DLPNO-CCSD(T)/CBS//B3LYP-D4 plus ωB97M-V/SMD solvation with no outer waters and a literature proton hydration energy gives the acid dissociation [MoO2F(OH)(H2O)2] ⇌ [MoO3F(H2O)]⁻ + H2O + H⁺ in aqueous solution (remark: the same calculation in ωB97M-V/SMD missed its lab check; the method's mean absolute error on like measurements is 4.4 log units) a negative base-10 logarithm of the acid dissociation constant at 25 °C of 2.3.

PBEsol (partly with r2SCAN force constants) + T-matrix and Boltzmann transport gives Fe on Si's site in 4H-SiC (P63mc) (4H polytype, hexagonal (h) Si site, neutral, 1e20 defects/cm³) (remark: the same calculation in r2SCAN missed its lab check; from a small supercell, whose images affect the defect strongly) a mode-averaged phonon-defect scattering rate at 2 THz with only the interatomic force constants (IFCs) perturbed of 0.054 ns⁻¹, a mode-averaged phonon-defect scattering rate at 3 THz with only the interatomic force constants (IFCs) perturbed of 0.28 ns⁻¹, a mode-averaged phonon-defect scattering rate at 4 THz with only the interatomic force constants (IFCs) perturbed of 0.93 ns⁻¹, a mode-averaged phonon-defect scattering rate at 6 THz with only the interatomic force constants (IFCs) perturbed of 5.3 ns⁻¹, a mode-averaged phonon-defect scattering rate at 8 THz with only the interatomic force constants (IFCs) perturbed of 35 ns⁻¹ and a mode-averaged phonon-defect scattering rate at 12 THz with only the interatomic force constants (IFCs) perturbed of 44 ns⁻¹.

r²SCAN predicts that H trapped at a vacancy of C in WC (P-6m2) (H next to 6 W and 8 C) has an energy quantum of the softest of the three localised hydrogen vibrations with the host held fixed of 57 meV, a second-lowest of the three local vibrational mode energies of H (host atoms fixed) of 81 meV and a highest of the three localised-mode energies of hydrogen (frozen host) of 81 meV.

ωB97X-D3(BJ) gives the gas-phase reaction Si(CH3)3(N(CH3)2) + SiH(NH2)3 → SiH(CH3)3 + Si(NH2)3(N(CH3)2) (second reactant: a molecular model of a hydride on nitride; surface modeled: silicon nitride) an entropy of reaction at 298 K and 1 bar of -18.2 J/(mol K) and a ZPE contribution to the enthalpy of reaction of 2.0 kJ/mol.

r2SCAN + defect scattering theory predicts that carbon displaced off-center from the aluminum lattice site in RuAl (Pm-3m) (remark: not checked against measurements) has a specific residual resistivity (dilute limit) of 5.41 μΩ cm per at.%.

LAK on r2SCAN geometries predicts that an O atom (bonded to 2 In and 1 Ga; 3.37 Å from the defect) at an O vacancy (charge 0; the missing O was bonded to 3 In; nearest metals In at 1.8 Å, In at 1.9 Å, In at 2.5 Å, In at 3.2 Å and Zn at 3.5 Å) in amorphous In-Ga-Zn oxide (In:Ga:Zn = 2:1:2) (remark: such values missed their lab check; a learned potential made the glass) has a ¹⁷O QCC (C_Q) of 3.39 MHz.

r²SCAN predicts that the P-4m2 phase of Si3Ge in which aluminum substitutes for 4.17% of the silicon atoms (1.5×10²¹ dopants per cm³) (ordered alloy, periodic array of neutral dopants, site beside 2 Si and 2 Ge, at the undoped r2SCAN lattice, site symmetry mm2, no spin-orbit coupling) (remark: not checked against measurements; another form is close in energy, and other methods may prefer it) has an Ω_cell × rms hole–dopant matrix element M_kk′ for k and k′ 0.81 Å⁻¹ apart at 0.34 eV from the band edge of 99 eV Å³.

PBE0-D3(BJ)/SMD//B3LYP-D4 gives the aqueous cleavage of the Si-O bond of Si(OPO(OH)2)(OSiH3)2-OSiH3 (a cluster model of SiO2) by water (in neat water with 3 additional explicit waters, associative route) (remark: this method missed its lab check) a ΔG_TS4 relative to the sum of the isolated reactants (Si-O scission, T = 25 °C) of 41.3 kJ/mol and a relative free energy of the product complex (PC) at 25 °C, with the sum of the isolated reactants set to zero of -11.7 kJ/mol.

r2SCAN+rVV10 gives AlCl3 adsorbed on the clean Ag(111) surface (molecularly adsorbed at 0.87 per nm²) a surface preparation energy (distortion to the adsorption geometry) of 0.01 eV, an adsorbate contribution to the deformation energy of 0.81 eV, a ΔE_int of the deformed adsorbate and slab of -2.19 eV, an E_ads,nl (nonlocal dispersion part of the adsorption energy) of -0.46 eV, an adsorption ΔZPE of 0.00 eV and a highest adsorbate harmonic frequency of 488 1/cm.

transition-state theory on r2SCAN+rVV10 predicts that the reaction Hf(NEtMe)4 → C12H31HfN4* + H* (by C-H scission; Hf(NEtMe)4 = tetrakis(ethylmethylamido)hafnium) at a full inhibitor layer of 3-hexyne (bound by hexyne → C6H9* + ½ H2; 2.7 per nm²) on bare Cu(111) slab (1.48 nm² supercell, gas pressure 10 Pa) (remark: not checked against measurements; an unconfirmed saddle; the inhibitors move aside, over an unknown barrier; with estimated vibrations) has a k_B T² d ln k/dT for the reaction from the adsorbed state at 250 °C of 1.41 eV, a log10(ν / s⁻¹) of the reaction out of the adsorbed state at 250 °C of 12.4, a base-10 logarithm of the unimolecular rate constant from the adsorbed state in s⁻¹ at 250 °C of -1.2 and a base-10 logarithm of the reactive sticking coefficient, 250 °C of -14.9.

PBEsol on r2SCAN geometries gives the S vacancy at the I2 stacking fault on (0001) in CdS (P63mc) (charge 0) (remark: not checked against measurements) a ΔE_seg (site adjacent to the fault plane, nearest position, negative = segregation favored) of 0.023 eV and a segregation energy at the lowest-energy site near the fault (negative = bound) of -0.003 eV.

LAK on r2SCAN geometries predicts that an O atom (bonded to 1 In, 1 Ga and 1 Zn; 3.66 Å from the defect) at an O vacancy holding one H (charge -1; as H on metal; the missing O was bonded to 2 Ga and 1 Zn; nearest metals Zn at 1.4 Å, Ga at 1.4 Å, Ga at 2.0 Å, Zn at 3.4 Å and Zn at 3.7 Å) in amorphous InGaZnO4 quenched at 3 K/ps (remark: such values missed their lab check; a learned potential made the glass; it may ionize in a larger cell; metals trap two of the electrons, and in HSE06 such forms are almost never as stable as charge +1) has a ¹⁷O QCC (C_Q) of 4.17 MHz.

LAK on r2SCAN geometries predicts that substitutional Ge_(1−x)Al_x (Fd-3m, x = 3.12%, [Al] = 1.4×10²¹ cm⁻³) (periodic dopants in charge state q = 0, undoped lattice parameters from r2SCAN, w/o SOC, CB edge taken as E_c(L)) (remark: not checked against measurements) has a number of free holes per dopant atom of 1.

optB88-vdW on rev-vdW-DF2 geometries gives an ordered monolayer of the phosphonic acid C7H9O3P (R-PO(OH)2 → RPO3H* + H*, R = benzyl, H* on a surface anion) on bare wurtzite ZnO(10-10) (packing density 3.98 molecules/nm², 2 per supercell) (remark: this kind of calculation missed its lab check; such changes were mostly too negative; protons moved, so the layer isn't quite the equation's product) a work function shift ΔΦ on coating (vacuum-level step, excluding band bending) of -0.04 eV.

r2SCAN+rVV10 predicts that C2H6 adsorbed at the bare (100) facet of TiN (molecularly adsorbed at 0.86 per nm²) has a surface preparation energy (distortion to the adsorption geometry) of 0.00 eV, an adsorbate contribution to the deformation energy of 0.01 eV, a ΔE_int of the deformed adsorbate and slab of -0.34 eV and an E_ads,nl (nonlocal dispersion part of the adsorption energy) of -0.21 eV.

rev-vdW-DF2 predicts that H* on Mo(110) with 1.7 pre-adsorbed (CH3)3CN* per nm² (supercell area of 1.75 nm²) (remark: this method missed its lab check on clean surfaces) has a ΔE_f (vs. H2(g)) of -0.76 eV.

HSE06 + Boltzmann transport with a constant relaxation time predicts that LuZn3 (Pnma) (r²SCAN geometry, b < a < c setting) (remark: the same calculation in r2SCAN missed its lab check on Hall coefficients for a constant mean free path; a component's sign depends on the scattering that is assumed) has a normal Hall coefficient at 295 K (low field along a, negative for n-type conduction) of 5.57 ×10⁻¹⁰ m³/C, an ordinary low-field Hall coefficient R_H for B ∥ b at 295 K (negative for electrons) of -1.32 ×10⁻¹⁰ m³/C, a weak-field ordinary Hall constant at 295 K for a c-axis field (positive if hole-like) of 4.06 ×10⁻¹⁰ m³/C and a low-field ordinary Hall constant at 295 K, averaged over field directions (positive if hole-like) of 2.77 ×10⁻¹⁰ m³/C.

r2SCAN+rVV10 predicts that a (111)-oriented SrTiO3/SrSnO3 perovskite superlattice (alternating 1 and 1 cation layers, stress-free, space group P21/c) (remark: not checked against measurements) has a max. O displacement from ideal site of 0.30 Å.

scalar-relativistic LDA gives an isolated neutral N–Cu atom pair (lowest electronic state found, relative to the separated-atom limit) (remark: not checked against measurements) a potential energy of interaction with the atoms 0.125 Å apart of 9773.0 eV, a potential energy of interaction with the atoms 0.15 Å apart of 7058.5 eV, a potential energy of interaction with the atoms 0.2 Å apart of 3993.9 eV, a potential energy of interaction with the atoms 0.25 Å apart of 2466.4 eV, a potential energy of interaction with the atoms 0.3 Å apart of 1636.8 eV and a potential energy of interaction with the atoms 0.35 Å apart of 1141.7 eV.

CCSD(T)//PBE0-D3(BJ) gives the gas-phase reaction HMe-amd → CH3NC(CH3)NCH2 + H2 (HMe-amd: N,N'-dimethylacetamidine) (remark: the same calculation in ωB97M-V missed its lab check on main-group barriers) a ΔH‡ at 298 K for one step of 310.3 kJ/mol.

r2SCAN+rVV10 gives polar orthorhombic (space group No. 29) Hf0.5Zr0.5O2 co-substituted with Y (3.12% of cation sites) and Sc (3.12% of cation sites) plus compensating O-site vacancies (1.56% of O sites) (all stresses relaxed to zero, one SQS model Hf15Zr15YScO63, homogeneous (not domain-wall) switching with polar and spacer layers swapped) (remark: the band's highest image may be no saddle; another path to the same state is lower) a V/N_cation at the transition state of 36.65 Å3 and a calculated band gap (at the transition state) of 4.07 eV.

PBEsol on HSE06 geometries gives interstitial H (charge +1; 0.1 Å into the amorphous InGaZnO4 from the interface; nearest its centre are H at 0.0 Å, O at 1.0 Å and O at 2.1 Å) in a stack of a-SiO2 on a-InGaZnO4 (model 2) (remark: atoms' shifts narrowly missed their lab check; one small model of the interface) an initial-state Si 2p BE shift due to the defect for the atom with the lower of 2 distinct values 3.4 Å from its center of 0.40 eV, an initial-state Si 2p BE shift due to the defect for the atom with the higher of 2 distinct values 3.4 Å from its center of 0.52 eV, a defect-induced initial-state O 1s CLS of a single atom at 3.6 Å from the centre of the defect of 0.64 eV and a defect-induced initial-state O 1s CLS of a single atom at 3.8 Å from the centre of the defect of 0.38 eV.

GGA-PBEsol predicts that antipolar o-ZrO2 (Pbca) with 3.12% Ba cation substitution compensated by 1.56% vacancies on the O sublattice (-1% biaxial strain relative to the polar phase's (001) plane, lowest-energy orientation for this phase, one Zr31BaO63 SQS cell) (remark: not checked against measurements) has a min(a_pc, b_pc, c_pc) of 5.002 Å, a middle pseudocubic lattice parameter of 5.128 Å and a maximum pseudocubic lattice parameter of 5.223 Å.

r2SCAN-D4/SMD//B3LYP-D4 gives the aqueous oxidation of the Si-Si bond of SiH2(OH)-SiH2SiH3 (a cluster model of silicon) by HO2⁻ (3 further explicit waters, etchant at 1 mol/L, multistep oxidation) (remark: this method missed its lab check) a ΔG_RC relative to isolated reactants (T = 25 °C) of -14.4 kJ/mol, a free energy of the Si–O bond-forming transition state TS1 relative to the isolated reactants at 25 °C of 15.5 kJ/mol, a Gibbs energy of the addition intermediate at 25 °C measured from the isolated reactants of -2.8 kJ/mol, a Gibbs free energy change from the separate reactants to transition state 2 (Si–O bond formation, Si–Si and O–O bond rupture, H transfer) at 25 °C of -18.2 kJ/mol and a relative free energy of the product complex (PC) at 25 °C, with the sum of the isolated reactants set to zero of -526.5 kJ/mol.